Calculated properties

Crystal  Symmetry  Functional  Remark  Result  experiment
Gd2LuPt2  P4/mbm  r²SCAN  -  average volume per atom 23.6 Å³/atom  -
Bi4 Na2 Ni2 O11  P1̄  a learned potential, on a structure that the potential relaxed and DFT didn't  -  volume after relaxation with a machine-learning interatomic potential instead of DFT 14.15 Å³/atom; ΔEf with both energy and relaxation from an ML potential instead of DFT -1.049 eV atom⁻¹; energy relative to competing phases from a machine-learning potential, on a geometry optimized with the potential but not with DFT 199 meV per atom  -
Mn1 Ni1 O6 Tl2  P2₁/c  PBE  -  magnetic moment 0.00 μB per atom  -
Mg₂TiO₄ (magnesium orthotitanate)  Pnma  r²SCAN  -  theoretical density 3.41 g/cm3; E_compound − E_competing phases 68 meV per atom; E_coh 5.88 eV atom⁻¹  Mg2TiO4 (cubic, Fd-3m): density = 3520 kg/m³
Mg2 N5 S2 Sm3  P4/nmm  r2SCAN+rVV10  4f levels left out  calculated minimum direct band gap 0.37 eV  -
Ni1 O10 U3  P1̄  r2SCAN+U  -  magnetic moment 0.00 μB per atom  -
C1 Mn2 O4  Cc  r2SCAN+U  -  theoretical density 3.65 g/cm3; E_compound − E_competing phases 103 meV per atom  -
BaCu2Se2  Pnma  r2SCAN+rVV10  -  bulk modulus 67 GPa  -
Ge5 Hf11 O32  P4̄  HSE06  -  magnetic moment 0.00 μB per atom  -
Hg3 La2 Zn1  P6/mmm  r²SCAN  -  maximum magnetic moment on an individual atom 0.07 μB; saturation magnetisation μ_0M_s 0.02 T; absolute DOS spin polarization at EF 17 %; energy advantage of parallel spin alignment over the best alternative arrangement 0.0 meV per magnetic atom  -
As2 La1 Ru2  I4/mmm  PBE  -  theoretical density 8.48 g/cm3; E_compound − E_competing phases -16 meV per atom; E_coh 5.49 eV atom⁻¹; electronic density of states at the Fermi level N(EF) 0.51 per eV per atom  -
YbAg2  Imma  r²SCAN  -  theoretical density 9.68 g/cm3; E_compound − E_competing phases -28 meV per atom; E_coh 2.89 eV atom⁻¹; electronic density of states at the Fermi level N(EF) 0.57 per eV per atom  -
Ca3Pb  Pm-3m  r²SCAN  -  shear modulus G 28.8 GPa; Young's modulus 65 GPa  -
Br4 Cu1 V1  P1̄  r2SCAN+U+rVV10  -  energy advantage of parallel spin alignment over the best alternative arrangement 9 meV per magnetic atom  -
I4 Tl1 Y1  P2/c  r²SCAN  -  average volume per atom 46.8 Å³/atom  -
In1 Pt1 Yb1  Pnma  r²SCAN  -  theoretical density 12.29 g/cm3; E_compound − E_competing phases -55 meV per atom; E_coh 4.40 eV atom⁻¹; electronic density of states at the Fermi level N(EF) 0.85 per eV per atom  -